DFT results

We ran PBEsol on AgCoCa2 (P4/mmm) (-1% biaxial strain in the (001) plane) and found that its atomic volume is 21.2 Å³/atom.
We ran LDA on Cu2Ni2Ru (C2/m) and found that its magnetic moment is 0.14 μ_B/atom.
We ran PBE on TiSnPb2O6 (Fm-3m) (-2.25% biaxial strain in the (001) plane, other dimensions held) and found that its calculated Eg is 2.51 eV.
When ε-FeSi (P2_13) (-2% biaxial strain in the (111) plane) is calculated with LDA, the atomic volume is 10.2 Å³/atom.
We ran SevenNet-0 (machine-learned potential) on LiScTe2 (R3m) and found that its enthalpy of formation is -1.01 eV/atom.
When Nb2LiNaSe6 (R3) is calculated with PBE (remark: doubtful: the cell is unstable against strain in DFT), the elastic modulus C11 is 60.10 GPa, the elastic modulus C12 is 33.47 GPa, the elastic modulus C13 is 23.67 GPa, the elastic modulus C33 is 50.25 GPa and the elastic modulus C44 is -6.37 GPa.
When Hg2CdTe3 (P3m1) is calculated with Stillinger-Weber (force field), the atomic volume is 33.8 Å³/atom.
When AlAgK2Cl6 (Fm-3m) is calculated with LDA, the enthalpy of formation is -1.68 eV/atom.
When NbInC2 (P6_3mc) (-4.5% biaxial strain in the (0001) plane, other dimensions held) is calculated with GLLB-SC, the hole conductivity effective mass (directional harmonic mean) is 1.009 m_0.
When AlGaIn2O6 (Cm) (-3% uniaxial strain along [010]) is calculated with PBEsol, the atomic volume is 11.5 Å³/atom.
We ran MACE-MPA-0 (machine-learned potential) on Sr3GaNbO7 (I4mm) (+1% biaxial strain in the (001) plane) and found that its atomic volume is 14.3 Å³/atom.
When zinc-blende MgTe is calculated with r2SCAN, the me* is 0.19 m_0.
We ran PBE on CaPb2Cl6 (I4/mmm) (remark: without LO-TO splitting) and found that its highest optical phonon frequency at Γ is 243 cm^-1.
We ran PBE+D4 on GaCuSSe (P3m1) and found that its density of states within about 0.2 eV of the Fermi energy is 0.507 states/eV per atom.
When Zn2Th (P6/mmm) is calculated with PET-MAD-S 1.6 (machine-learned potential), the bulk modulus B0 is 67 GPa.
When AlGa2As3 (P3m1) (P3m1 order with 33% unlike pairs) is calculated with PET-MAD-S 1.6 (machine-learned potential), the enthalpy of formation is -0.49 eV/atom.
We ran PBE on WNb7CN5 (Amm2) and found that its density of states within about 0.4 eV of the Fermi energy is 0.420 states/eV per atom.
When Sb2RuAlO6 (C2/m) is calculated with PW91, the density of states within about 0.2 eV of the Fermi energy is 0.368 states/eV per atom, the spin polarization near EF is -20.16 % and the largest atomic spin magnetic moment is 0.436 μ_B.
When NiCo3 (P6_3/mmc) is calculated with PET-OMat-S (machine-learned potential), the enthalpy of formation is -0.02 eV/atom.
We ran MACE-MPA-0 (machine-learned potential) on Mn2AuGa (P4/mmm) and found that its atomic volume is 15.2 Å³/atom.
When TiCo2Ni (P4/mmm) (-1.6% biaxial strain in the (100) plane) is calculated with r2SCAN (remark: doubtful), the calculated Eg is 0.00 eV.
When Hg2SeTe (R3m) is calculated with SevenNet-l3i5 (machine-learned potential), the atomic volume is 34.0 Å³/atom.
When MoTiSi2 (P2_1/m) (-3.6% uniaxial strain along [001]) is calculated with PBE, the density of states within about 0.2 eV of the Fermi energy is 0.420 states/eV per atom.
When Al2YInN4 (P-42m) is calculated with PBEsol, the me* is 0.21 m_0.